DFT results

crystal	space group	system	theory	remark	result
zircon-type terbium orthovanadate	-	neutral missing Tb atom, Tb-rich	r2SCAN meta-GGA	-	ΔEf 16.29 eV
Pt₈W(1 1 0) surface	I4/mmm, No. 139	-	r2SCAN meta-GGA	-	r2SCAN E_ads(H₂S, molecular) -0.84 eV
YCoOs	Imma	-	r2SCAN meta-GGA	-	formation energy -0.26 eV atom⁻¹
CdCaO₂(0 1 5) surface	Pnma, No. 62	-	r2SCAN meta-GGA	perhaps lowered by a distortion	surface energy σ 1.09 J/m^2